First-principles data

1. (101) surface of α-cristobalite SiO<sub>2</sub> with 4.9 Q³ silanols/nm², band of the symmetric Si-O stretch of O bonded to two Si (mixed with the symmetric Si-O stretch of O bonded to C and Si; skeletal bend at Si bonded to four O; one mode per cell) at the reacting site after the step O-H* + Si(nPr)(OMe)3 → O-Si(OMe)3* + C3H8, simulation cell of 1.6 nm²: DFT (PBEsol) (remark: not checked against measurements; the product may have lower forms; rough, from few k-points) IR intensity per cell summed over both in-plane directions 17 km/mol
2. Si(001)-(2×1):H surface (termination intact outside the sites involved), band of the bend of GeH bonded to Ge and two Si (4 modes per cell) at the reacting site after the step Cl* + H* → HCl(g) (with one atom from each of two neighbouring top atoms that aren't dimerised (GeH-Cl and GeH-H); each site atom also has an outer H), simulation cell of 2.4 nm²: r²SCAN+rVV10 (remark: not checked against measurements; the product may have lower forms) absolute IR intensity A per cell (E-field perpendicular to the surface) 0.2 km/mol
3. a-InGaZnO<sub>4</sub> surface at a coverage of 6.9 OH/nm², band of the O-Zn stretch of Zn bonded to two O (mixed with the In-O stretch of O bonded to Ga, In and Zn; one mode per cell) at the reacting site after the step O-H* + O-ZnEt* → (O)2Zn* + C2H6 (earlier: ZnEt2 binds at O-H and loses Et as C2H6), simulation cell of 1.2 nm²: DFT (PBEsol) (remark: not checked against measurements; one small patch, and a learned potential made the glass; the product may have lower forms; rough, from few k-points) IR intensity per cell summed over both in-plane directions 250 km/mol
4. bare α-Al<sub>2</sub>O<sub>3</sub>(0001) slab, band of the rock of CH3 bonded to Si (mixed with the antisymmetric Si-C stretch of CH3 bonded to Si; the 2nd highest in wavenumber of 4 such; one mode per cell) at the reacting site after the step SiMe3Cl → SiMe3* + Cl*, simulation cell of 1.4 nm²: r²SCAN+rVV10 (remark: not checked against measurements; other bonds also changed, which the equation doesn't show; the product may have lower forms) absolute IR intensity A per cell (E-field perpendicular to the surface) 0.7 km/mol